Calculated properties

O₆Sr₂TiZr [P4/mmm], P4/mmm order with 33% unlike pairs / rigid-ion Morse (force field) / average volume per atom: 13.3 Å^3/atom
C₂HfSi [P6₃mc] / DFT (PBE) / average volume per atom: 13.4 Å^3/atom
GeSi [Pmm2] / r2SCAN meta-GGA / average volume per atom: 21.5 Å^3/atom
CrHfN₃W [P3m1] / DFT (PBEsol) (remark: not the ground state) / average volume per atom: 9.9 Å^3/atom